Computed values

optB88-vdW predicts that the ordered Ge0.5Si0.5O2(001) surface (space group P2_1) (14.3 Å thin film) has an electron affinity (EA) of 5.69 eV.

DFT-PBEsol gives a (100) film of HgIn2 (about 9 Å thick, with Zn for the outermost Hg) (remark: doubtful) a N(E) within ~0.2 eV of E_F of 0.461 states/eV per atom.